DFT results

| crystal | space group | system | theory | remark | result |
|---|---|---|---|---|---|
| Y2MnF8 | C2/m | at 300 K | r2SCAN+U | - | frequency at 50% cumulative lattice thermal conductivity for 100 nm grains 87 cm⁻¹; frequency at 90% cumulative lattice thermal conductivity for 100 nm grains 252 cm⁻¹ |
| AuIn5S8 | F-43m | - | HSE06 with spin–orbit coupling | - | S (undoped, τ ∝ 1/DOS, 600 K) -362 μV K⁻¹; S (undoped, τ ∝ 1/DOS, 900 K) -223 μV K⁻¹ |
| BiNiO(AsO4) | P-1 | at 600 K | r2SCAN+U | - | phonon frequency below which 50% of the heat is carried 43 cm⁻¹; phonon frequency below which 90% of the heat is carried 159 cm⁻¹ |
| (H3O)2ZrF6 | C2/c | holes | r2SCAN with spin–orbit coupling | The holes are so heavy that they may hop rather than move in bands, which the calculation assumes | thermoelectric power at 900 K and a carrier density of 1e+18 cm⁻³ 886 μV K⁻¹; thermoelectric power at 900 K and a carrier density of 1e+19 cm⁻³ 687 μV K⁻¹; thermoelectric power at 900 K and a carrier density of 1e+20 cm⁻³ 489 μV K⁻¹; thermoelectric power at 900 K and a carrier density of 1e+21 cm⁻³ 288 μV K⁻¹ |